1. AcLa2O8Pu (P2/m, No. 10): r2SCAN energy of formation -3.25 eV per atom
2. PrPdZn (P-62m): r2SCAN states at the Fermi level 0.63 per eV per atom
3. GeMnOTe (P21/m, No. 11): r2SCAN mean electron mass 0.63 electron masses
4. MnTh2N4 (I4/mmm): r2SCAN shifted to the HSE06 gap refractive index at long wavelengths 3.58, electronic permittivity 12.8, refractive index at 589 nm 3.70, birefringence at long wavelengths 0.096, birefringence at 589 nm 0.253, onset of direct absorption at 1 per μm 0.94 eV
5. LaCuS2 (P21/c): r2SCAN shifted to the HSE06 gap refractive index at long wavelengths 2.76, electronic permittivity 7.59, refractive index at 589 nm 3.07, birefringence at long wavelengths 0.099, birefringence at 589 nm 0.204, onset of direct absorption at 1 per μm 2.27 eV
6. MgRu4Y5 (P4/mmm, No. 123): r2SCAN elastic constant (C11) 177 GPa, elastic constant (C12) 49.5 GPa, elastic constant (C13) 48.9 GPa, elastic constant (C33) 102 GPa, elastic constant (C44) 35.4 GPa, elastic constant (C66) 31.3 GPa
7. AlNi6Pd (P4/mmm, No. 123): r2SCAN quadrupole coupling size (Al) 1.19 MHz, highest NQR line (Al) 0.356 MHz
8. Al5Pd3Sr (Cmcm, No. 63): r2SCAN mean Bader basin volume (Sr) 20.1 Å³, mean Bader basin volume (Pd) 32.8 Å³, mean Bader basin volume (Al) 10.2 Å³
9. Ca5O15Ta4 (P-3m1, No. 164): r2SCAN computed least direct gap with spin-orbit coupling 3.53 eV
10. Cu3F12FeK2 (P-1, No. 2): r2SCAN+U magnetisation 0.14 T
11. Rb2S2Se (Cmc21, No. 36): HSE06 computed band gap 2.06 eV
12. BaO4Se (Pnma, No. 62): r2SCAN shifted to the HSE06 gap refractive index at long wavelengths 1.73, electronic permittivity 3.01, refractive index at 589 nm 1.75, birefringence at long wavelengths 0.034, birefringence at 589 nm 0.035, Abbe number 58